Relaxed structures from a DFT study of Al(CH3CH(CH2)CH3)3 adsorbed on Al/Ni-terminated NiAl(110) precovered with 1.8 dmap per nm²

They can include metastable forms and reference structures, such as a clean host or a free molecule. Learned potentials proposed many of the starting structures, and made any amorphous part.

A slab (Al57C27H63N3Ni56O3), relaxed in rev-vdW-DF2 with the first 56 atoms held:
209
Lattice="14.112 0 0 -4.704 11.6418 0 0 0 30" pbc="T T F"
Ni 0 0 6
Ni 7.056 0 6
Al 4.704 0.832 6
Al 11.76 0.832 6
Ni 2.352 1.663 6
Ni 9.408 1.663 6
Al 0 2.495 6
Al 7.056 2.495 6
Ni 4.704 3.326 6
Ni 11.76 3.326 6
Al 2.352 4.158 6
Al 9.408 4.158 6
Ni 0 4.989 6
Ni 7.056 4.989 6
Al -2.352 5.821 6
Al 4.704 5.821 6
Ni 2.352 6.652 6
Ni 9.408 6.652 6
Al 0 7.484 6
Al 7.056 7.484 6
Ni -2.352 8.316 6
Ni 4.704 8.316 6
Al 2.352 9.147 6
Al 9.408 9.147 6
Ni 0 9.979 6
Ni 7.056 9.979 6
Al -2.352 10.81 6
Al 4.704 10.81 6
Ni 3.528 0 8.037
Ni 10.584 0 8.037
Al 1.176 0.832 8.037
Al 8.232 0.832 8.037
Ni 5.88 1.663 8.037
Ni 12.936 1.663 8.037
Al 3.528 2.495 8.037
Al 10.584 2.495 8.037
Ni 1.176 3.326 8.037
Ni 8.232 3.326 8.037
Al -1.176 4.158 8.037
Al 5.88 4.158 8.037
Ni 3.528 4.989 8.037
Ni 10.584 4.989 8.037
Al 1.176 5.821 8.037
Al 8.232 5.821 8.037
Ni -1.176 6.652 8.037
Ni 5.88 6.652 8.037
Al 3.528 7.484 8.037
Al 10.584 7.484 8.037
Ni 1.176 8.316 8.037
Ni 8.232 8.316 8.037
Al -1.176 9.147 8.037
Al 5.88 9.147 8.037
Ni -3.528 9.979 8.037
Ni 3.528 9.979 8.037
Al 1.176 10.81 8.037
Al 8.232 10.81 8.037
Ni -0.006 0.022 10.012
Ni 2.353 1.655 10.031
Al 0.009 2.505 10.034
Al 7.048 2.495 10.041
Ni 4.695 3.32 10.012
Ni 11.763 3.311 10.026
Ni 7.051 5.005 10
Al 4.699 5.827 10.048
Al 11.744 5.802 10.02
Ni 9.42 6.662 10.038
Al 9.401 9.146 10.044
Al 2.379 9.165 10.04
Ni 0.013 9.989 10.018
Ni 7.045 9.987 10.042
Ni 7.073 0.014 10.064
Al 4.707 0.833 10.051
Al 11.739 0.831 10.083
Al 2.347 4.161 10.063
Al 9.41 4.16 10.051
Ni 0.018 4.995 10.09
Al -0.003 7.486 10.11
Al 7.063 7.498 10.05
Ni 4.691 8.304 10.054
Al -2.352 10.8 10.073
Al 4.696 10.812 10.08
Ni 9.381 1.647 10.153
Ni 2.355 6.666 10.168
Ni -2.375 8.297 10.152
Ni 12.996 1.677 11.941
Ni 8.178 3.351 11.92
Ni -1.282 6.534 11.917
Ni 5.889 6.644 11.945
Ni 1.284 8.389 11.947
Ni -3.605 9.982 11.942
Ni 3.546 0.026 11.981
Ni 5.877 1.688 11.964
Ni 1.173 3.301 11.967
Ni 3.546 4.991 11.951
Ni 10.586 5.048 11.985
Ni 8.275 8.307 11.983
Ni 3.522 10.004 12.018
Ni 5.892 11.541 12.011
Al 5.867 4.166 12.143
Al 8.22 5.815 12.108
Al 5.888 9.12 12.148
Al 1.177 10.828 12.149
Al 1.191 0.813 12.182
Al 3.527 2.509 12.174
Al 10.597 2.58 12.158
Al -1.201 4.114 12.199
Al -1.128 9.186 12.167
Al 8.242 10.802 12.15
Al 1.159 5.802 12.361
Al 3.589 7.48 12.481
Al 8.169 0.881 12.601
Al 10.54 7.47 12.706
O 9.942 1.395 13.489
O -2.073 8.413 13.602
O 1.042 6.22 14.092
H 3.56 5.083 14.484
H 5.695 6.334 14.633
H 8.073 3.107 14.779
N 3.747 7.155 14.77
H 5.641 8.101 14.841
H 5.693 0.451 14.863
N 7.718 1.01 14.888
C 10.144 1.398 14.922
H 12.307 1.417 14.856
H 6.376 2.63 14.905
H 1.549 3.636 14.87
H 8.56 5.742 14.896
H 8.155 8.072 14.874
H 10.223 5.109 14.965
N 10.072 7.214 14.983
C -2.023 8.622 15.026
H 2.137 10.739 15.016
H 6.888 11.434 14.995
H -0.019 7.878 15.135
H 2.056 8.371 15.105
H 9.455 9.246 15.111
H -0.134 9.662 15.122
H 3.001 0.195 15.19
C 3.183 5.842 15.198
C 5.175 7.155 15.151
H 3.629 9.198 15.166
H -2.579 9.553 15.244
H 4.448 11.17 15.235
C 6.632 0.127 15.334
C 11.493 0.841 15.322
C 7.387 2.398 15.266
H 10.076 2.452 15.251
C 1.658 5.773 15.269
C 9.551 5.889 15.354
H -2.113 6.525 15.43
C 9.104 8.247 15.401
C 3.092 8.283 15.449
H 0.482 0.032 15.525
C 8.993 0.589 15.494
C -0.593 8.74 15.509
C 1.224 4.353 15.642
C -2.728 7.42 15.629
H 0.126 4.308 15.7
H 3.088 1.746 16.049
H 1.326 6.444 16.093
C 3.084 0.652 16.191
H 3.583 5.602 16.202
H 5.273 7.036 16.248
H 6.529 0.162 16.436
H 11.606 0.891 16.417
H 0.453 1.597 16.364
H 7.431 2.517 16.368
C 0.591 0.513 16.512
H 9.455 5.804 16.454
H 3.126 8.161 16.549
H 8.946 8.209 16.498
H 4.079 0.369 16.592
H 8.957 0.684 16.599
H 1.641 4.053 16.618
H -0.559 8.767 16.61
H -2.845 7.537 16.725
C 1.957 0.226 17.137
H 13.891 0.154 17.164
H -2.67 10.771 17.279
H 5.376 3.712 17.409
H 1.581 9.554 17.849
H 3.703 3.419 17.93
C 4.66 3.874 18.231
H 4.498 4.96 18.328
H 1.951 1.983 18.412
C 2.134 0.899 18.518
H 6.156 1.597 18.58
H -0.907 9.697 18.585
C 1.906 9.833 18.864
H 2.151 10.908 18.857
H 2.835 9.283 19.084
H 1.361 0.526 19.216
Al 3.957 0.482 19.175
C 5.454 1.77 19.421
C 5.167 3.277 19.545
C -0.523 10.176 19.508
H 6.116 3.795 19.792
H 0.683 8.429 19.912
C 0.817 9.529 19.895
H 6.012 1.432 20.315
H -1.288 9.923 20.271
H 3.202 3.106 20.475
C 4.186 3.56 20.685
H 4.027 4.641 20.825
C 1.261 9.947 21.299
H 1.436 11.034 21.35
H 4.552 3.147 21.638
H 2.198 9.446 21.588
H 0.497 9.694 22.049

A slab (Al57C27H63N3Ni56O3), relaxed in rev-vdW-DF2 with the first 56 atoms held:
209
Lattice="14.112 0 0 -4.704 11.6418 0 0 0 30" pbc="T T F"
Ni 0 0 6
Ni 7.056 0 6
Al 4.704 0.832 6
Al 11.76 0.832 6
Ni 2.352 1.663 6
Ni 9.408 1.663 6
Al 0 2.495 6
Al 7.056 2.495 6
Ni 4.704 3.326 6
Ni 11.76 3.326 6
Al 2.352 4.158 6
Al 9.408 4.158 6
Ni 0 4.989 6
Ni 7.056 4.989 6
Al -2.352 5.821 6
Al 4.704 5.821 6
Ni 2.352 6.652 6
Ni 9.408 6.652 6
Al 0 7.484 6
Al 7.056 7.484 6
Ni -2.352 8.316 6
Ni 4.704 8.316 6
Al 2.352 9.147 6
Al 9.408 9.147 6
Ni 0 9.979 6
Ni 7.056 9.979 6
Al -2.352 10.81 6
Al 4.704 10.81 6
Ni 3.528 0 8.037
Ni 10.584 0 8.037
Al 1.176 0.832 8.037
Al 8.232 0.832 8.037
Ni 5.88 1.663 8.037
Ni 12.936 1.663 8.037
Al 3.528 2.495 8.037
Al 10.584 2.495 8.037
Ni 1.176 3.326 8.037
Ni 8.232 3.326 8.037
Al -1.176 4.158 8.037
Al 5.88 4.158 8.037
Ni 3.528 4.989 8.037
Ni 10.584 4.989 8.037
Al 1.176 5.821 8.037
Al 8.232 5.821 8.037
Ni -1.176 6.652 8.037
Ni 5.88 6.652 8.037
Al 3.528 7.484 8.037
Al 10.584 7.484 8.037
Ni 1.176 8.316 8.037
Ni 8.232 8.316 8.037
Al -1.176 9.147 8.037
Al 5.88 9.147 8.037
Ni -3.528 9.979 8.037
Ni 3.528 9.979 8.037
Al 1.176 10.81 8.037
Al 8.232 10.81 8.037
Al 4.685 0.818 10.015
Al 11.742 0.819 10.012
Ni 4.711 3.327 9.985
Ni 11.754 3.313 10.033
Ni 0.01 4.984 10.044
Al -2.34 5.83 10.043
Al 4.717 5.815 10.042
Ni 2.356 6.656 10.045
Ni -2.344 8.316 10.029
Ni 4.694 8.32 10.027
Al 9.418 9.149 10.048
Ni 7.066 9.976 10.011
Ni 0.012 0.017 10.082
Ni 2.317 1.635 10.112
Ni 9.415 1.662 10.128
Al 0.012 2.5 10.096
Al 7.063 2.479 10.057
Al 2.343 4.149 10.077
Al 9.424 4.149 10.066
Ni 7.1 4.992 10.108
Ni 9.397 6.64 10.098
Al 0.011 7.491 10.073
Al 7.061 7.483 10.066
Al 2.353 9.143 10.063
Ni 0.039 9.987 10.077
Al -2.345 10.788 10.063
Al 4.685 10.795 10.078
Ni 2.325 11.614 10.095
Ni 10.625 0.001 11.931
Ni 5.828 1.577 11.913
Ni 12.809 1.627 11.909
Ni 8.172 3.455 11.948
Ni 10.608 4.982 11.945
Ni 3.542 4.996 11.97
Ni -1.165 6.664 11.989
Ni 5.891 6.652 11.965
Ni 1.221 8.345 12.017
Ni 8.251 8.333 11.959
Ni -3.538 9.96 11.998
Ni -1.142 11.635 11.957
Al 3.589 2.503 12.073
Ni 1.179 3.391 12.064
Al -1.197 4.187 12.099
Al 5.833 4.157 12.124
Al 3.57 7.441 12.137
Al 5.875 9.16 12.142
Ni 3.456 9.894 12.077
Al 8.22 0.738 12.164
Al 1.176 5.838 12.16
Al 10.618 7.488 12.169
Al -1.175 9.15 12.163
Al 8.225 10.795 12.177
Al 1.204 0.751 12.286
Al 8.24 5.881 12.546
Al 10.591 2.502 12.626
Al 1.125 10.814 12.715
O 8.749 2.091 13.401
O 1.11 1.957 13.639
O 8.523 5.798 14.284
Al 2.694 9.149 14.395
H 10.592 0.463 14.683
H 6.343 2.306 14.719
H -1.15 3.148 14.689
H 2.92 3.648 14.707
H 2.376 5.773 14.66
H 7.562 8.36 14.734
H 6.331 0.279 14.844
H 3.636 2.015 14.78
C 8.513 2.21 14.841
N 10.94 2.564 14.761
H 7.158 3.893 14.837
H 6.281 7.133 14.835
H -1.02 9.133 14.845
H 3.859 0.024 14.902
H 11.783 4.495 14.92
H 0.685 7.596 14.885
C 1.163 10.918 14.869
H 12.287 0.944 14.96
C 1.471 2.065 15.027
H -3.067 11.567 14.978
H 9.535 4.09 15.086
H 8.547 1.179 15.229
C 11.243 1.183 15.196
C 2.857 2.67 15.204
C 7.181 2.848 15.182
C 12.033 3.46 15.187
H 4.577 10.771 15.194
C 7.171 7.53 15.347
H 9.994 7.615 15.337
H 9.345 10.151 15.292
C 9.673 3.033 15.364
C 1.677 7.694 15.36
H 5.021 9.099 15.394
H 0.738 2.754 15.485
C 8.218 6.441 15.501
C 2.222 6.288 15.633
C 4.199 9.812 15.583
H 1.793 10.422 15.64
C -0.211 11.044 15.559
C 1.346 0.699 15.709
H 0.273 5.332 15.84
H 4.327 6.847 15.775
H -1.982 6.944 15.806
C -0.933 9.718 15.775
C 9.487 7.034 16.127
N 0.001 0.408 16.189
H 7.809 5.672 16.193
H -1.952 9.886 16.158
H 11.096 1.101 16.288
H 3.079 2.806 16.274
H 7.044 2.831 16.277
H 12.17 3.395 16.282
H 6.876 7.923 16.33
C 9.153 10.621 16.27
C 1.191 5.481 16.431
C 3.568 6.301 16.355
H 1.484 8.159 16.351
H 2.071 0.642 16.547
H 9.729 2.957 16.466
H 3.946 5.279 16.523
H -0.403 9.093 16.509
H 8.098 10.445 16.536
H 1.576 4.495 16.735
N 10.426 6.048 16.652
H 5.111 1.108 16.803
C -2.355 6.619 16.789
C 4.679 0.102 16.916
H 9.193 7.752 16.93
H 7.577 0.207 16.971
H 9.785 10.112 17.034
C 3.928 9.922 17.108
H -1.664 5.863 17.189
H 0.913 6.027 17.349
H 3.474 6.791 17.339
H 9.291 0.327 17.436
H -0.081 2.134 17.402
H 3.024 9.336 17.369
H 3.731 0.196 17.468
C -0.242 1.048 17.473
H -2.334 7.496 17.477
H 0.657 11.152 17.549
C 3.67 11.367 17.553
H 5.244 8.288 17.74
H 6.013 9.895 17.736
H 12.833 0.873 17.794
H 8.984 5.04 17.819
C 9.976 5.503 17.923
C 5.076 9.353 17.951
H 0.434 0.653 18.267
H 10.679 4.731 18.27
H 3.379 11.409 18.615
H 9.905 6.286 18.715
H 4.868 9.455 19.029
